Simulation summary

According to r²SCAN+U, lithium manganese chromium fluoride (Li2MnCrF6) in P1 has a volume magnetization μ_0M of 0.10 T.
At the r2SCAN meta-GGA level, copper vanadium selenide (CuV4Se8) in F-43m shows a volume magnetization μ_0M of 0.26 T and a spin polarisation at the Fermi level of 51 %.
At the r²SCAN+rVV10 level, C10H14F6N2O4V2 in P-1 shows a volume magnetization μ_0M of 0.067 T.
At the r²SCAN+U level, calcium lanthanum manganese oxide (CaLa7Mn8O24) in Pm shows a volume magnetization μ_0M of 0.76 T and a spin polarisation at the Fermi level of 100 %.
At the r2SCAN meta-GGA level, Eu2AlSbO7 in Imma shows a volume magnetization μ_0M of 1.05 T.
According to r2SCAN meta-GGA, silver tin fluoride (Ag4SnF10) in I4/m has a volume magnetization μ_0M of 0.12 T and a spin polarisation at the Fermi level of -100 %.
According to r²SCAN+U, lanthanum cobalt oxide (La3CoO6) in Cmc21 has a volume magnetization μ_0M of 0.29 T.
At the r2SCAN meta-GGA level, yttrium ruthenium silicide (Y2RuSi2) in C2/m shows a volume magnetization μ_0M of 0.032 T and a spin polarisation at the Fermi level of 45 %.
According to r2SCAN meta-GGA, intermetallic TiVPt6 in P4/mmm has a volume magnetization μ_0M of 0.16 T and a spin polarisation at the Fermi level of 46 %.
At the r2SCAN meta-GGA level, calcium platinum scandium oxide (Ca2PtScO6) in P21/c shows a volume magnetization μ_0M of 0.098 T and a spin polarisation at the Fermi level of -90 %.
According to r2SCAN meta-GGA, Li3MnPdO6 in C2 has a volume magnetization μ_0M of 0.22 T and a spin polarisation at the Fermi level of 99 %.
At the r²SCAN+rVV10 level, thallium uranium neptunium telluride (Tl3UNp2Te6) in C2/m shows a volume magnetization μ_0M of 0.30 T.
According to r2SCAN meta-GGA, K2In2RuO6 in C2/m has a volume magnetization μ_0M of 0.14 T.
According to r²SCAN+U, cesium copper nickel fluoride (Cs2CuNi3F12) in R-3m has a volume magnetization μ_0M of 0.13 T and a spin polarisation at the Fermi level of 100 %.
At the r2SCAN meta-GGA level, Ti3Co5 in Cmmm shows a volume magnetization μ_0M of 0.59 T and a spin polarisation at the Fermi level of 54 %.
At the r²SCAN+U level, UHg3Te2Br6 in C2/m shows a volume magnetization μ_0M of 0.054 T.